DFT results

With r2SCAN+SOC, we obtain for a Ca-on-Mg substitution (Ca_Mg) in Mg₂AuIn (space group P4/mmm) (1 out of 16) an energy of substitution of -0.48 eV.